Computed values

[PBE+D3(BJ)] Al2Ga4P3As3 [Cm, #8]: m_h* (harmonic average over directions) = 0.227 m₀
[PBEsol] Ba2YNbO6 (BYNO) [Fm-3m, #225] (remark: doubtful): m_h* (harmonic average over directions) = 1.419 m₀
[PBE+D3(BJ)] Al4In3P3As4 [R3m, #160], at 4.5 GPa: m_h* (harmonic average over directions) = 0.292 m₀
[vdW-DF-cx] CoCrO3 [R3c, #161] (remark: not the ground state; doubtful: the gap is so narrow that the bands may be inverted): m_h* (harmonic average over directions) = 2.966 m₀
[PBEsol] CdPbS2O6 [Pm, #6], (001) in-plane biaxial strain of +1.5%: m_h* (harmonic average over directions) = 1.504 m₀, energy relative to the unstrained structure = 1.225 meV atom⁻¹, mean in-plane stress (negative in compression) = 1.185 GPa
[r2SCAN] HfSi3O8 [P-4m2] (remark: doubtful): m_h* (harmonic average over directions) = 1.747 m₀
[AM05] YLa3O6 [P3m1, #156], (0001) in-plane biaxial strain of +1% (remark: doubtful): m_h* (harmonic average over directions) = 2.123 m₀
[PBEsol] TaNbO5 [P21/m], +2.25% shear strain between [001] and [010] (remark: doubtful): m_h* (harmonic average over directions) = 2.329 m₀
[PBE] GeSe, sheet: m_h* (harmonic average over directions) = 0.202 m₀
[PBE] Cd5S4Se [R3m]: m_h* (harmonic average over directions) = 0.320 m₀
[PBEsol] ScInN2 [R-3m]: m_h* (harmonic average over directions) = 0.410 m₀, Voigt–Reuss–Hill shear modulus = 110.7 GPa, aggregate Young's modulus Y (VRH) = 278.3 GPa, c11 = 380.0 GPa, c12 = 109.2 GPa
[PBEsol] Al4InSb5 [Cm, #8]: m_h* (harmonic average over directions) = 0.159 m₀
[PBEsol] Ge3SeTe2 [C2/m, #12] (remark: doubtful: the gap is so narrow that the bands may be inverted): m_h* (harmonic average over directions) = 0.025 m₀
[GLLB-SC] GeSi2N4 [P21/m]: m_h* (harmonic average over directions) = 1.389 m₀
[revPBE+D3(BJ)] HgBeS2 [R3m, #160]: m_h* (harmonic average over directions) = 0.375 m₀
[GLLB-SC] ZrHf3O8 [P-42m, #111] (remark: doubtful): m_h* (harmonic average over directions) = 1.576 m₀
[LDA] Na4SnS4 (sodium tetrathiostannate) [P-421c, #114], -1% [110] uniaxial strain: m_h* (harmonic average over directions) = 0.898 m₀, energy relative to the unstrained structure = 0.243 meV atom⁻¹, stress along the uniaxial loading direction (positive for tension) = -0.375 GPa
[PBE] Ti2ZrPb3O9 [Pmm2, #25] (remark: doubtful): m_h* (harmonic average over directions) = 0.589 m₀
[PBE] Sc2PbB2O7 [R32, #155] (remark: doubtful): m_h* (harmonic average over directions) = 7.349 m₀
[PBE] SnSiO4 [P2, #3], -1.5% [010] uniaxial strain (remark: doubtful): m_h* (harmonic average over directions) = 6.589 m₀
[PBE] Al3Ga2P3As2 [Cm, #8], (100) in-plane biaxial strain of -4.5% (remark: doubtful): m_h* (harmonic average over directions) = 0.250 m₀
[PBE] sibirskite (CaHBO3), (001) in-plane biaxial strain of +2%: m_h* (harmonic average over directions) = 2.916 m₀, energy relative to the unstrained structure = 3.180 meV atom⁻¹, mean in-plane stress (negative in compression) = 2.534 GPa
[PBEsol] MoW3Te8 [P-6m2, #187], +1.2% [11-20] uniaxial strain (remark: doubtful): m_h* (harmonic average over directions) = 1.371 m₀
[PBE+D3(BJ)] In8Se7S [P3m1, #156], shear strain of +0.75% between the [11-20] and [0001] directions: m_h* (harmonic average over directions) = 0.112 m₀, energy relative to the unstrained structure = 0.054 meV atom⁻¹, shear stress component = 0.080 GPa